BrClMn [Pmmn] / r²SCAN+rVV10 / net moment 0.00 μB per atom
N12P6SeSr4 [I-43m] / r²SCAN / net moment 0.00 μB per atom
PtZn [Pm-3m] / r²SCAN / net moment 0.00 μB per atom
RhSi3Tm [I4mm] / r²SCAN (remark: 4f moments left out) / net moment 0.00 μB per atom
Dy-124 (Ba2Cu4DyO8) / r²SCAN (remark: 4f moments left out) / net moment 0.00 μB per atom
LaPt2Si [Cmcm] / r²SCAN / net moment 0.00 μB per atom
As2OsPdZr2 [P21/m] / GGA-PBEsol / net moment 0.00 μB per atom
Cu2O5Sr2 [P4/mmm] / r²SCAN / net moment 0.07 μB per atom
Pt6Bi2P [I4/mmm] / GGA-PBE / net moment 0.00 μB per atom
B12Mg2Nb3Y2 [R-3m] / r²SCAN / net moment 0.00 μB per atom
GeHgMgS4 [I-4] / r²SCAN / net moment 0.00 μB per atom
Cu3InScZn [R3m] / r²SCAN / net moment 0.00 μB per atom